{"compound": "hydroxylated monoclinic HfO2(001), with 7.6 bridging OH per nm²", "system": "reaction O-H* + O-Sn(NMe2)3* → (O)2Sn(NMe2)2* + HNMe2 (later ligand exchange; following O-H* + Sn(NMe2)4 → O-Sn(NMe2)3* + HNMe2; the grafted Sn is bonded to two O and one OH of the surface), 1.06 nm² cell", "method": "HSE06-D3(BJ)//r2SCAN+rVV10", "remark": "r2SCAN+rVV10 missed its lab check on barriers", "activation energy Ea [eV]": 0.41, "reverse barrier height measured from the adsorbed product state [eV]": 1.12, "maximum rise in energy from any state to a later one on the full reaction and desorption profile [eV]": 1.12}